Simulation summary

According to DFT (PBEsol), a neutral niobium antisite on the molybdenum site (site 2 of 5) in Mo14NbW (space group P4/mmm, no. 123) (32-atom cell, from the pure elements) has a formation energy of -0.42 eV.